Calculated properties

Q: What does LDA give for the (001) surface of MgGeO3 (space group C2/m) (17.8 Å film)?
A: The ionization energy is 7.34 eV.

Q: What does PET-OMat-S (machine-learned potential) give for neutral H at an interstitial site in tetragonal Mo₃B₂ (space group P4/mbm) (30-atom supercell, B-rich conditions)?
A: The defect formation energy is 0.78 eV.

Q: What does r2SCAN+rVV10 give for a neutral vacant Ni site in tetragonal NiFe₂ (space group I4/mmm) (Fe-rich chemical potentials, 27 atoms per supercell, biaxial ε_∥ = -0.5% in (001)) (remark: doubtful: it includes the strain energy of another functional's geometry)?
A: The defect formation energy is 1.77 eV.

Q: What does PBEsol give for covellite CuS?
A: The density of states within about 0.4 eV of the Fermi level is 0.297 states/eV per atom.

Task: estimate the PBEsol result for tetragonal In₂Te₅ (space group I4/m).
Answer: elastic Debye temperature 160.3 K

Q: What does PBE give for SnSi3O8 (space group C2)?
A: The computed widest gap near the Fermi level is 3.446 eV and the computed gap between filled and empty levels is 3.446 eV.

Q: What does PBEsol give for the trigonal AlGa₃As₄(11-20) surface (space group P3m1) (10.0 Å thick layer)?
A: The ionization energy is 5.22 eV.

Task: estimate the PBEsol+D3(BJ) result for the orthorhombic GaIn₂As₂Sb(0 1 0) surface (space group Imm2) (6.5 Å thick layer).
Answer: electron affinity 4.17 eV